First-principles data

| Crystal | Symmetry | Theory | Result | measured |
|---|---|---|---|---|
| Ge4Te3S | Pc | r²SCAN+rVV10 | bulk modulus 32 GPa | - |
| As4Mo5 | I4/m | DFT (r2SCAN) | bulk modulus 162 GPa | - |
| zinc-blende AsGa | - | AFQMC on cohesion (with the RPA's size correction) | cohesive energy by AFQMC 3.397 eV per atom; share of the cohesive energy that comes from correlation 49 % | cohesive energy 151.7 kcal/mol, or 3.289 eV per atom (sphalerite, heat of atomization from formation and evaporation heats) |
| Cs2Se5Th2 | Cmce | G0W0 from HSE06 | least direct gap by G0W0 from HSE06 2.02 eV; excess of the least direct gap over the band gap by G0W0 from HSE06 0.03 eV | - |
| I2PdSe | P-1 | optB86b-vdW | calculated band gap 0.2 eV | - |
| Fe2Ga3Mn (310) surface | C2/m | DFT (r2SCAN) | surface energy 1.2 J/m² | - |
| F7KSc2 | Cmmm | r²SCAN+rVV10 | net moment 0.0 μB per atom | - |
| AlCsS2 | C2/c | diffusion Monte Carlo on cohesion (with LDA's fixed nodes, against r²SCAN) | correction by diffusion Monte Carlo to the cohesive energy 0.04 eV per atom | - |